First-principles data

[DFT (PBEsol)] Ni diffusion along the Σ5(210)[001] STGB in fcc Rh (remark: the same calculation in r2SCAN missed its lab check): Ea along [001], with any defect formation energy included = 1.63 eV, Ea along [1-20], with any defect formation energy included = 2.31 eV, change in diffusion activation energy from bulk to boundary (direction of lowest activation energy) = -2.14 eV, difference between grain-boundary and bulk activation energies plus segregation energy (lowest-barrier direction) = -2.39 eV
[RPBE] Hf diffusion along the Σ3 (111)[1-10] symmetric tilt grain boundary in fcc Cu (remark: the same calculation in r2SCAN missed its lab check): Ea along [1-10], with any defect formation energy included = 1.41 eV, Ea along [11-2], with any defect formation energy included = 1.41 eV, change in diffusion activation energy from bulk to boundary (direction of lowest activation energy) = -0.04 eV, difference between grain-boundary and bulk activation energies plus segregation energy (lowest-barrier direction) = 0.00 eV
[r2SCAN+rVV10] bulk diffusion of O in Ru (remark: the same calculation in r2SCAN missed its lab check): overall diffusion activation energy (migration plus any defect formation) = 1.13 eV